{"compound": "NaBeAs", "space_group": "P4/nmm", "method": "DD-PBE0", "calculated bandgap [eV]": 2.03}
{"compound": "CaO2", "space_group": "Cmcm", "method": "HSEsol", "calculated bandgap [eV]": 4.36}
{"compound": "Y3AsBi2", "space_group": "P-3m1", "method": "HSE06 hybrid DFT", "calculated bandgap [eV]": 0.00}
{"compound": "AuIn", "space_group": "Pnma", "method": "HSE06 hybrid DFT", "calculated bandgap [eV]": 0.00, "experiment": "AuIn (phase not stated): band gap = 0 eV (a metal, no gap)"}